First-principles data

We ran DD-RSH-CAM with spin-orbit coupling on monoclinic Ge2P2S6 (C2/m) and found that its theoretical band gap Eg is 1.8 eV.

We ran DFT-r2SCAN on SnTe2 (P-3m1) and found that its density is 6.02 g/cm^3, its cohesive energy Ec is 2.73 eV per atom and its Fermi-level density of states is 0.295 per eV per atom.

When orthorhombic ZnTi3Nb2O12 (Cmmm) is calculated with an independent-particle absorption spectrum (r²SCAN, shifted to HSE06's gap), the birefringence at a wavelength of 589 nm is 0.253, the refractive index at 589 nm is 2.51 and the theoretical absorption onset relative to the band gap is 0.50 eV.

We ran DFT-r2SCAN on cubic NbTc (Pm-3m) and found that its lowest principal value of ρe-ph at room temperature from the r2SCAN functional is 4.25 μΩ·cm, its r2SCAN electrical resistivity anisotropy ratio (max/min) is 1, its phonon-limited resistivity at 77 K from the Ziman formula (r2SCAN) is 0.45 μΩ·cm, its r2SCAN phonon-limited TCR at room temperature is 0.38 % per K, its electron transport lifetime τtr at room temperature (Drude model, r2SCAN) is 32.3 fs and its plasma energy ħω_p (r2SCAN) is 5.97 eV.